Computed values

When Li2NH (anti-fluorite, Fm-3m) is measured, the density is 1.48 g/cm³. When Li2NH (Pnma) is calculated with GGA-PBE, the ρ_calc is 1.41 g cm⁻³, the formation energy with respect to competing phases is -19 meV per atom and the cohesive energy (E_coh) is 3.19 eV atom⁻¹. In the lab, GaAs (F-43m) shows a cohesive energy of 156 kcal/mol. In the lab, GaAs (cubic, F-43m) shows a density of 5.32 g/cm³ (298 K). We ran r²SCAN on wurtzite GaAs (P63mc) and found that its ρ_calc is 5.28 g cm⁻³, its formation energy with respect to competing phases is 11 meV per atom and its cohesive energy (E_coh) is 3.30 eV atom⁻¹. In the lab, TlAgSe (TiNiSi type, Pnma) shows a density of 8.93 g/cm³ (X-ray diffraction). We ran r2SCAN+rVV10 on the thallium silver selenide TlAgSe (P-62m) and found that its ρ_calc is 9.06 g cm⁻³, its formation energy with respect to competing phases is 71 meV per atom, its cohesive energy (E_coh) is 2.97 eV atom⁻¹ and its N(EF) is 0.07 per eV per atom. Experiment gives V2O3 (R-3c) a density of 4.87 g/cm³ (corundum, given as specific gravity) and a cohesive energy of 6.21 eV per atom (heats of formation). When corundum-type V2O3 (R-3c) is calculated with r²SCAN, the ρ_calc is 5.02 g cm⁻³, the formation energy with respect to competing phases is -38 meV per atom and the cohesive energy (E_coh) is 6.23 eV atom⁻¹.